{"formula": "Cl/Mo(110) at a coverage of 7.2 atoms/nm²", "case": "recoil ejection of MoCl from the surface, kick along the outward normal to the group MoCl as a whole with ligands that it shared with its neighbours, which has 10 Mo-Mo, 1 Mo-Cl and 2 Cl-Mo bonds to the surface and whose Mo lies 1.90 Å below the highest atom, 0.84 nm² cell at 0 K", "xc": "r2SCAN", "mean Bader charge of the Cl bonded to it (before the kick) [e]": -0.58, "mean Bader charge of the Mo bonded to it (before the kick) [e]": 0.16}